First-principles data

r2SCAN run on CsCl-type ScCo finished: CIE L* = 75, a* = -2, b* value = 0.00, C* (CIELAB color) = 2
r2SCAN run on YMgCu2 [Amm2] finished: CIE L* = 83, a* = 2, b* value = 7, C* (CIELAB color) = 7